Formula  System  Theory  Remark  Computed energy gap of the slab prior to the recoil event [eV]
β-Si3N4(0001) slab with 6.0 Si–H groups and 6.0 NH groups per nm²  recoil ejection of H from the surface, outward normal impulse on the hydrogen atom, bound to 1 surface nitrogen atom and recessed 0.37 Å from the highest atom, 1.50 nm² simulation cell at 0 K  r2SCAN  on a coarse k-mesh that may miss the band edges  4.60
GaN(10-10) with every top-layer Ga capped by one OH group and every top-layer N capped by one H  recoil ejection of OH from the surface, outward momentum normal to the surface imparted to the entire OH moiety, attached via 1 O–Ga bond with its O lying 0.48 Å beneath the topmost atom, 0.99 nm² simulation cell, 0 K  r2SCAN  on a coarse k-mesh that may miss the band edges  2.89
H-terminated Si(111) (one H per surface Si) after addition of 3.5 HCl per nm²  recoil ejection of Cl from the surface, PKA: outermost Cl with 1 Cl–Si bond to the surface, direction: outward normal, cell: 1.15 nm², temperature: 0 K  r2SCAN  on a coarse k-mesh that may miss the band edges  1.58